{"compound": "CeMg2Si2-type BaPd₂As₂", "system": "neutral hydrogen interstitial defect, 30-site supercell", "method": "GGA-PBE", "density of states N(E) averaged over approximately EF ± 0.4 eV [states/eV per atom]": 0.368}